{"formula": "C14 MgIr2", "case": "neutral magnesium antisite on the iridium site (6-fold site), 36-atom cell, Ir-rich", "xc": "DFT (r2SCAN)", "ΔEf [eV]": 1.1}
{"formula": "MnCoNi6", "sg": "C2/m", "case": "neutral hydrogen at an interstitial site, 32-atom cell, from the pure elements", "xc": "PET-OMat-S (machine-learned potential)", "ΔEf [eV]": 0.1}
{"formula": "Sc3GaN4", "sg": "C2/m", "case": "neutral nitrogen vacancy (next to 2 Ga and 4 Sc), 32-atom cell, from the pure elements", "xc": "DFT (LDA)", "remark": "doubtful: it includes the strain energy of another functional's geometry", "ΔEf [eV]": 3.3}
{"formula": "CaCdI4", "sg": "C2/m", "case": "neutral O interstitial, 36-atom cell, from the pure elements", "xc": "HSE06+D3(BJ)", "remark": "doubtful: it includes the strain energy of another functional's geometry", "ΔEf [eV]": -0.3}
{"formula": "TaTi7Si7Ge", "sg": "Pm", "case": "neutral silicon vacancy (site 1 of 7), 32-atom cell, from the pure elements", "xc": "DFT (r2SCAN)", "remark": "doubtful: it includes the strain energy of another functional's geometry", "ΔEf [eV]": 1.8}
{"formula": "Ti4InSnC2", "sg": "P-6m2", "case": "neutral Ti-on-In antisite, 32-atom cell, from the pure elements", "xc": "MACE-MPA-0 (machine-learned potential)", "ΔEf [eV]": 1.0}
{"formula": "Mg4Pt2PdAu", "sg": "R-3m", "case": "neutral gold antisite on the platinum site, 32-atom cell, from the pure elements", "xc": "DFT (r2SCAN)", "ΔEf [eV]": 0.6}
{"formula": "MgSn4Te5", "sg": "C2/m", "case": "neutral tin vacancy (site 1 of 2), 30-atom cell, from the pure elements", "xc": "hybrid DFT (HSE06)", "remark": "doubtful: it includes the strain energy of another functional's geometry", "ΔEf [eV]": 0.8}